Within r²SCAN, BiCu2LaO2S2 (space group P4mm) is found to have a ΔE(VB1–VB2) of 0.00 eV. Within r²SCAN+rVV10, BaCl6KSc (space group P-31c) is found to have a ΔE(VB1–VB2) of 0.00 eV. Ac2Li6O7 (space group P-1) was studied in r²SCAN, where its ΔE(VB1–VB2) equals 0.14 eV. Within r²SCAN+rVV10, C18H22Cl4N6O4Pt (space group P-1) is found to have a ΔE(VB1–VB2) of 0.31 eV. BaCu2Se6Te2 (space group P-1) was studied in r²SCAN+rVV10, where its ΔE(VB1–VB2) equals 0.46 eV. Ca4SeS3 (space group P4/mmm) was studied in r²SCAN, where its ΔE(VB1–VB2) equals 0.00 eV. Cs2H6HgZn2 (space group P-1) was studied in r²SCAN, where its ΔE(VB1–VB2) equals 0.90 eV. CaCs4F12Pb3 (space group Im-3m) was studied in r²SCAN, where its ΔE(VB1–VB2) equals 1.47 eV. Within r²SCAN, YBi3Mo2O12 (space group C2/c) is found to have a ΔE(VB1–VB2) of 0.00 eV. Within r²SCAN+rVV10, CCl2LuSc (space group P3m1) is found to have a ΔE(VB1–VB2) of 0.00 eV. Within r²SCAN+rVV10, Cl3SnTl (space group R-3) is found to have a ΔE(VB1–VB2) of 0.24 eV. F6LiRb2Rh (space group Fm-3m) was studied in r²SCAN, where its ΔE(VB1–VB2) equals 0.00 eV. Within r²SCAN+rVV10, Ra2S4Th (space group Pbam) is found to have a ΔE(VB1–VB2) of 0.00 eV. Within r²SCAN, BaF6ScTl (space group P312) is found to have a ΔE(VB1–VB2) of 1.58 eV. Br6CaHoNa (space group P-31c) was studied in r²SCAN+rVV10, where its ΔE(VB1–VB2) equals 0.05 eV. CsNa2O4Ta (space group I-42m) was studied in r²SCAN, where its ΔE(VB1–VB2) equals 0.00 eV. Within r²SCAN+rVV10, RbGeI3 (space group Pm-3m) is found to have a ΔE(VB1–VB2) of 1.32 eV. B4H20K2MgN4 (space group I41/a) was studied in r²SCAN, where its ΔE(VB1–VB2) equals 0.00 eV. Within r²SCAN+rVV10, BaCl6LaNa (space group P-31c) is found to have a ΔE(VB1–VB2) of 0.00 eV. BaCu2F2Se2Sr (space group P4mm) was studied in r²SCAN, where its ΔE(VB1–VB2) equals 0.00 eV. Within r²SCAN+rVV10, Cs2PdPt2S4 (space group Fmmm) is found to have a ΔE(VB1–VB2) of 0.55 eV. Within r²SCAN, Na4LiIO6 (space group C2/m) is found to have a ΔE(VB1–VB2) of 0.13 eV. Within r²SCAN, H8K3RbZn2 (space group P-3m1) is found to have a ΔE(VB1–VB2) of 0.19 eV. MgGeF6 (space group Fm-3m) was studied in r²SCAN, where its ΔE(VB1–VB2) equals 0.00 eV.